Computed values

Task: estimate the HSE06 on r2SCAN geometries result for an In atom (bonded to 4 O; 3.59 Å from the defect) at an O vacancy holding one H (charge -1; as H on metal; the missing O was bonded to 2 In, 1 Ga and 1 Zn; nearest metals Zn at 1.8 Å, Ga at 1.9 Å, In at 2.0 Å, In at 2.6 Å and In at 3.8 Å) in amorphous InGaZnO4 of low density (5.24 g/cm³) (remark: such values missed their lab check, which had only other elements; a learned potential made the glass; it may ionize in a larger cell; metals trap two of the electrons, and in HSE06 such forms are almost never as stable as charge +1).
Answer: C_Q(¹¹⁵In) 293 MHz